First-principles data

Within DFT (PBE), the (110) surface of LiPd2Sb (Fm-3m) (4.5 Å film) is found to have a density of states within about 0.2 eV of the Fermi energy of 0.491 states/eV per atom.